[LDA (VWN)] pyrite iridium disulfide: electronic density of states near the Fermi level (within about 0.4 eV) = 0.687 states/eV per atom
[PET-OMat-S (machine-learned potential)] Nb2Ru5Al in Pmmm: lowest zone-center optical phonon frequency (negative if imaginary) = 114.2 cm-1